First-principles data

PET-OMat-S (machine-learned potential) gives 3C-SiC (F-43m) an energy relative to the P3m1 structure of -453.4 meV/atom.